Within LAK on r2SCAN geometries, an In atom (neighbours O at 2.05, 2.09, 2.12, 2.21, 2.40 and 2.42 Å; nearest metal Zn at 3.12 Å; 3.22 Å from the defect) at interstitial H (charge 0; as H on metal; nearest metals Zn at 1.8 Å, Ga at 2.2 Å, Zn at 2.4 Å, Zn at 2.6 Å and Ga at 2.7 Å) in melt-quenched amorphous InGaZnO4 (quench rate 3 K/ps) (remark: a learned potential made the glass; the isotropic part lacks core polarization; this form is never the stable one in HSE06) is found to have an A_iso(¹¹⁵In) of -42.9 MHz, a principal value of A(¹¹⁵In) with the smallest magnitude of -41.2 MHz, an A_mid(¹¹⁵In) (hyperfine principal value of intermediate magnitude) of -42.1 MHz and a largest-magnitude principal value of the ¹¹⁵In hyperfine tensor of -45.2 MHz.